Simulation summary

Q: What does r²SCAN, from the optical spectrum give for Sr2Sn3Bi3 (R-3m)?
A: The ħω_p (Drude) is 5.51 eV.

Task: estimate the r²SCAN+rVV10, from the optical spectrum result for hexagonal NaLi₃Ba₂As₃ (sodium lithium barium arsenide) (P6̄2m, #189).
Answer: ħω_p (Drude) 1.95 eV